formula; system; method; remark; result
hydroxylated α-Al2O3(0001), with 15.3 bridging OH per nm²; "surface Al atom (bonded to 5 O; 1.4 Å below the adsorbate-free surface's top heavy atom) beside the adsorbed product of the step OH* + EtSH → SEt* + H2O, coverage 0.73 per nm²"; HSE06 ΔSCF on r2SCAN+rVV10 geometries; "its lab check passed, but had no case like this; its calibration, in a metal, may not carry over; the product may have lower forms"; core-level Al 2p3/2 binding energy (from the vacuum level of the adsorbate-free surface, calibrated to one measured line) 77.87 eV
clean RuAl(110); "surface Al atom (bonded to 6 Ru and 4 Al, and to C of the adsorbate; level with the adsorbate-free surface's top heavy atom) beside reacted Pt(MeCp)Me3 (split into C8H12Pt (on Al and Ru), CH3 (on Al and Ru) and H (on Ru)), surface coverage 1.00 nm⁻²"; r2SCAN ΔSCF on r2SCAN+rVV10 geometries; "its lab check passed, but had no case like this; its calibration, in a metal, may not carry over; other products may be lower"; core-level Al 2p3/2 binding energy (from the Fermi level, calibrated to one measured line) 72.22 eV